Simulation summary

Crystal  System  Theory  Remark  Base-10 logarithm of the per-site net rate in s⁻¹ at 150 °C, assuming no competing reactions  Base-10 logarithm of the per-site net rate in s⁻¹ at 250 °C, assuming no competing reactions  Base-10 logarithm of the per-site net rate in s⁻¹ at 350 °C, assuming no competing reactions
a-SiO₂ with an OH site density of 4.1 sites/nm²  reaction [C6H14Si]H* + RuO4 → [C6H14Si]ORuO2(OH)* at a full inhibitor layer of butyl(dimethylamino)dimethylsilane (bound by SiMe2(nBu)(NMe2) + H* → SiC6H15* + C2H7N; 2.1 per nm²), 1.45 nm² slab cell, gas phase at 10 Pa  transition-state theory on optB88-vdW//r²SCAN+rVV10  not checked against measurements; one patch of a glass that a learned potential made; the product can fall back, so it assumes a further step that takes 1 s; the slab has a lower form; with estimated vibrations  -3.1  -3.1  -4.5